Calculations on a surface N atom (bonded to 5 Ti; level with the surface's top heavy atom; one of 13 alike) of pristine TiN(100) with r2SCAN+rVV10 yield a shortest N–Ti bond length of 2.12 angstrom and a N-Ti bond length (max) of 2.16 angstrom.